First-principles data

crystal  case  method  remark  relative energy (wurtzite phase = 0) [meV per formula unit]
zinc and hafnium co-doped zinc blende AlN, 16.7 at.% Zn and 16.7 at.% Hf on the cation sublattice  stress-free, one quasi-random Al32Zn8Hf8N48 cell  r2SCAN+rVV10  not checked against measurements  32.5
B1-phase AlN with Y occupying 33.3% of cation sites  stress-free, one quasi-random Al32Y16N48 cell  r2SCAN+rVV10  this method missed its lab check  285.5
layered hexagonal phase of ZnO with a beryllium cation fraction of 33.3%, constrained to stay flat  stress-free, one quasi-random Zn32Be16O48 cell  HSE06 on r2SCAN+rVV10 geometries  not checked against measurements  203.4
scandium-doped zinc blende AlN, 50 at.% on the cation sublattice  stress-free, one quasi-random Al24Sc24N48 cell  DFT-LDA  not checked against measurements  176.1
magnesium and hafnium co-doped zinc blende AlN, 12.5 at.% Mg and 12.5 at.% Hf on the cation sublattice  stress-free, one quasi-random Al36Mg6Hf6N48 cell  GGA-PBEsol  not checked against measurements  47.8
zinc blende Al0.67Sc0.33N with Si on 6.25% of the cation sites and compensating vacancies on 2.08% of the cation sites  stress-free, one quasi-random Al28Sc16Si3N48 cell  r²SCAN  not checked against measurements  99.9
B1-phase AlN with Er occupying 33.3% of cation sites  stress-free, one quasi-random Al32Er16N48 cell  DFT-LDA  the same calculation in r2SCAN+rVV10 missed its lab check  208.0
layered hexagonal phase of Al0.75Sc0.25N with an yttrium cation fraction of 16.7%, constrained to stay flat  stress-free, one quasi-random Al28Sc12Y8N48 cell  r²SCAN  not checked against measurements  126.3
lithium and scandium co-doped zinc blende ZnO, 25 at.% Li and 25 at.% Sc on the cation sublattice  stress-free, one quasi-random Zn24Li12Sc12O48 cell  DFT-LDA  not checked against measurements  62.3
strontium and tin co-doped zinc blende AlN, 4.17 at.% Sr and 4.17 at.% Sn on the cation sublattice  stress-free, one quasi-random Al44Sr2Sn2N48 cell  HSE06 on r2SCAN+rVV10 geometries  not checked against measurements  66.4
layered hexagonal phase of Al0.75Sc0.25N with a gallium cation fraction of 33.3%, constrained to stay flat  stress-free, one quasi-random Al20Ga16Sc12N48 cell  GGA-PBEsol  not checked against measurements  171.4
layered hexagonal (held flat) Al0.75Sc0.25N with compensating vacancies on 4.17% of the cation sites and compensating vacancies on 4.17% of the N sites  stress-free, one quasi-random Al34Sc12N46 cell  r²SCAN  not checked against measurements  76.3
rock salt AlN with Ca on 8.33% of the cation sites and Si on 8.33% of the cation sites  stress-free, one quasi-random Al40Ca4Si4N48 cell  HSE06 on r2SCAN+rVV10 geometries  the same calculation in r2SCAN+rVV10 missed its lab check  341.2
rock salt GaN with Zn on 16.7% of the cation sites and Ta on 8.33% of the cation sites  stress-free, one quasi-random Ga36Zn8Ta4N48 cell  GGA-PBEsol  the same calculation in r2SCAN+rVV10 missed its lab check  653.4
beryllium and silicon co-doped zinc blende AlN, 12.5 at.% Be and 12.5 at.% Si on the cation sublattice  stress-free, one quasi-random Al36Be6Si6N48 cell  r2SCAN+rVV10  not checked against measurements  5.0
B1-phase GaN with Sc occupying 45.8% of cation sites  stress-free, one quasi-random Ga26Sc22N48 cell  HSE06 on r2SCAN+rVV10 geometries  the same calculation in r2SCAN+rVV10 missed its lab check  241.8
layered hexagonal (held flat) GaN with Be on 4.17% of the cation sites and O on 4.17% of the anion sites  stress-free, one quasi-random Ga46Be2N46O2 cell  DFT-LDA  not checked against measurements  461.5
zinc blende ZnO  stress-free  DFT-LDA  not checked against measurements  13.2
AlN:Be,Hf (16.7 and 16.7 cat%, respectively), layered hexagonal structure with the layers fixed flat  stress-free, one quasi-random Al32Be8Hf8N48 cell  r2SCAN+rVV10  not checked against measurements  162.3
h-BN-like AlN with 12.5% Zr and 4.17% compensating vacancies on the cation sublattice, constrained to be planar  stress-free, one quasi-random Al40Zr6N48 cell  r2SCAN+rVV10  not checked against measurements  147.3
zinc and zirconium co-doped zinc blende AlN, 16.7 at.% Zn and 16.7 at.% Zr on the cation sublattice  stress-free, one quasi-random Al32Zn8Zr8N48 cell  HSE06 on r2SCAN+rVV10 geometries  not checked against measurements  43.7
lithium and niobium co-doped zinc blende GaN, 8.33 at.% Li and 8.33 at.% Nb on the cation sublattice  stress-free, one quasi-random Ga40Li4Nb4N48 cell  GGA-PBEsol  not checked against measurements  -19.9
lanthanum-doped zinc blende Al0.75Sc0.25N, 8.33 at.% on the cation sublattice  stress-free, one quasi-random Al32Sc12La4N48 cell  r2SCAN+rVV10  not checked against measurements  103.2
GaN:Mg,Nb (33.3 and 16.7 cat%, respectively), layered hexagonal structure with the layers fixed flat  stress-free, one quasi-random Ga24Mg16Nb8N48 cell  r2SCAN+rVV10  not checked against measurements  115.2
gallium-doped zinc blende Al0.67Sc0.33N, 8.33 at.% on the cation sublattice  stress-free, one quasi-random Al28Sc16Ga4N48 cell  r2SCAN+rVV10  not checked against measurements  96.3
Al0.75Sc0.25N:Mg (rock salt, 6.25 cation% Mg, 2.08% of N sites vacant for charge compensation)  stress-free, one quasi-random Al33Sc12Mg3N47 cell  GGA-PBEsol  the same calculation in r2SCAN+rVV10 missed its lab check  32.6
layered hexagonal phase of ZnO with a beryllium cation fraction of 16.7%, constrained to stay flat  stress-free, one quasi-random Zn40Be8O48 cell  DFT-LDA  not checked against measurements  185.4
zinc and vanadium co-doped zinc blende AlN, 8.33 at.% Zn and 4.17 at.% V on the cation sublattice  stress-free, one quasi-random Al42Zn4V2N48 cell  r2SCAN+rVV10  not checked against measurements  80.5
B1-phase AlN with Ga occupying 50% of cation sites  stress-free, one quasi-random Al24Ga24N48 cell  HSE06 on r2SCAN+rVV10 geometries  the same calculation in r2SCAN+rVV10 missed its lab check  666.4
rock salt AlN with Ca on 25% of the cation sites and Zr on 25% of the cation sites  stress-free, one quasi-random Al24Ca12Zr12N48 cell  GGA-PBEsol  the same calculation in r2SCAN+rVV10 missed its lab check  36.5
B1-phase AlN with B occupying 16.7% of cation sites  stress-free, one quasi-random Al40B8N48 cell  GGA-PBEsol  the same calculation in r2SCAN+rVV10 missed its lab check  322.1
(Mg, O)-codoped zb-GaN (Mg on 4.17% of cation sites, O on 4.17% of anion sites)  stress-free, one quasi-random Ga46Mg2N46O2 cell  GGA-PBEsol  not checked against measurements  14.2